Calculated properties

Q: What does DFT (r2SCAN) give for a LiPtZn3(130) slab (Cmcm)?
A: The work function Φ is 3.37 eV.

Q: What does an optimally tuned hybrid (PBE-based) give for lead zirconate titanate 50/50 (P4mm)?
A: The short-range HFX fraction α_SR (tuned) is 20.1 % and the mean-square spread of the Wannier orbital chosen for optimal tuning is 2.02 Å².